Simulation summary

Calculations on an added V atom in Ni3Si in Pm-3m (having taken the site of one Ni, which it pushed off) with PBEsol on r²SCAN geometries yield a local magnetic moment on V of 0 Bohr magnetons.